DFT results

r2SCAN run on hexagonal Rh3SnGe2 (P-62m) finished: density = 9.21 g/cc, decomposition energy ΔE_d (compound minus competing phases) = 76 meV atom⁻¹, cohesive energy = 5.04 eV atom⁻¹, density of states at the Fermi level = 0.32 per eV per atom
r2SCAN run on MoRe3B4 (P-3m1) finished: density = 13.63 g/cc, decomposition energy ΔE_d (compound minus competing phases) = 93 meV atom⁻¹, cohesive energy = 6.94 eV atom⁻¹, density of states at the Fermi level = 0.38 per eV per atom
r2SCAN run on rhombohedral GeC3Cl (R32) finished: density = 2.61 g/cc, decomposition energy ΔE_d (compound minus competing phases) = 20 meV atom⁻¹, cohesive energy = 5.85 eV atom⁻¹, density of states at the Fermi level = 0.03 per eV per atom
r²SCAN+U run on FeNbO4 (C2/m) finished: density = 4.60 g/cc
r²SCAN+D4 run on rhombohedral PtSe2 (R-3m) finished: density = 7.73 g/cc, decomposition energy ΔE_d (compound minus competing phases) = 35 meV atom⁻¹ [experiment: PtSe2 (P-3m1): density = 9.53 g/cm³]
r2SCAN run on monoclinic MoNCl (P21/m) finished: density = 4.84 g/cc, cohesive energy = 4.65 eV atom⁻¹, density of states at the Fermi level = 0.18 per eV per atom
r²SCAN+rVV10 run on cristobalite-like GeSe2 (I-42d) finished: density = 4.73 g/cc, decomposition energy ΔE_d (compound minus competing phases) = -34 meV atom⁻¹, cohesive energy = 3.46 eV atom⁻¹ [experiment: GeSe2 (amorphous): density = 4.16 g/cm³ (293 K); GeSe2 (phase not stated): cohesive energy = 3.14 eV per atom (heats of formation)]
r²SCAN+rVV10 run on SrSnSe2 (C2/c) finished: density = 5.10 g/cc, cohesive energy = 4.10 eV atom⁻¹
r²SCAN+rVV10 run on BaSe2 (C2/c) finished: density = 4.96 g/cc, decomposition energy ΔE_d (compound minus competing phases) = 11 meV atom⁻¹, cohesive energy = 4.18 eV atom⁻¹ [experiment: density = 4.94 g/cm³ (ThC2 type, X-ray diffraction)]
r²SCAN+U run on Ni5Pd3O12 (R3) finished: density = 6.68 g/cc, decomposition energy ΔE_d (compound minus competing phases) = 17 meV atom⁻¹
r2SCAN run on rhombohedral K2Sb4S7 (R-3m) finished: density = 3.93 g/cc, decomposition energy ΔE_d (compound minus competing phases) = 204 meV atom⁻¹, cohesive energy = 2.96 eV atom⁻¹, density of states at the Fermi level = 0.59 per eV per atom
r2SCAN run on tetragonal KGaO2 (I-42d) finished: density = 3.88 g/cc, decomposition energy ΔE_d (compound minus competing phases) = -125 meV atom⁻¹, cohesive energy = 4.36 eV atom⁻¹ [experiment: KGaO2 (Pbca): density = 3.78 g/cm³]
r2SCAN run on γ-BiB3O6 finished: density = 5.82 g/cc, decomposition energy ΔE_d (compound minus competing phases) = 118 meV atom⁻¹, cohesive energy = 5.98 eV atom⁻¹ [experiment: BiB3O6 (α, C2): density = 5.033 g/cm³ (single crystal)]
r2SCAN run on trigonal ZrSi2O6 (P-31m) finished: density = 4.79 g/cc, decomposition energy ΔE_d (compound minus competing phases) = 134 meV atom⁻¹
r²SCAN+rVV10 run on Ca2(O2)F2 (P21/m) finished: density = 3.29 g/cc, decomposition energy ΔE_d (compound minus competing phases) = -5 meV atom⁻¹, cohesive energy = 5.25 eV atom⁻¹
r²SCAN+rVV10 run on trigonal LiBiSe2 (P-3m1) finished: density = 6.46 g/cc, decomposition energy ΔE_d (compound minus competing phases) = 27 meV atom⁻¹, cohesive energy = 3.19 eV atom⁻¹
r2SCAN run on cubic Na2PdSn (F-43m) finished: density = 5.62 g/cc, decomposition energy ΔE_d (compound minus competing phases) = 90 meV atom⁻¹, cohesive energy = 2.63 eV atom⁻¹, density of states at the Fermi level = 0.43 per eV per atom
r2SCAN run on Lu2Si2O7 (P41212) finished: density = 6.70 g/cc, decomposition energy ΔE_d (compound minus competing phases) = 9 meV atom⁻¹, cohesive energy = 6.92 eV atom⁻¹ [experiment: Lu2Si2O7 (thortveitite type, monoclinic, C2/m): density = 6.23 g/cm³]
r²SCAN+rVV10 run on NbBi2 (I4/mcm) finished: density = 11.61 g/cc, decomposition energy ΔE_d (compound minus competing phases) = 88 meV atom⁻¹, cohesive energy = 3.91 eV atom⁻¹, density of states at the Fermi level = 0.68 per eV per atom
r2SCAN run on orthorhombic Lu2PdSi3 (C2221) finished: density = 8.09 g/cc, decomposition energy ΔE_d (compound minus competing phases) = 11 meV atom⁻¹, cohesive energy = 5.31 eV atom⁻¹, density of states at the Fermi level = 0.30 per eV per atom
rev-vdW-DF2 run on rhombohedral CsAu3 (R-3m) finished: density = 9.72 g/cc, decomposition energy ΔE_d (compound minus competing phases) = 15 meV atom⁻¹, density of states at the Fermi level = 0.29 per eV per atom
r2SCAN run on monoclinic Cu2CdGeTeS3 (Cm) finished: density = 5.11 g/cc, decomposition energy ΔE_d (compound minus competing phases) = 41 meV atom⁻¹, cohesive energy = 3.39 eV atom⁻¹
r²SCAN+rVV10 run on BiSb4S8 (F-43m) finished: density = 4.35 g/cc, decomposition energy ΔE_d (compound minus competing phases) = 155 meV atom⁻¹, cohesive energy = 3.13 eV atom⁻¹, density of states at the Fermi level = 0.72 per eV per atom
r2SCAN run on cubic Nb6IrSi (F4132) finished: density = 9.62 g/cc, decomposition energy ΔE_d (compound minus competing phases) = 44 meV atom⁻¹, cohesive energy = 6.74 eV atom⁻¹, density of states at the Fermi level = 0.87 per eV per atom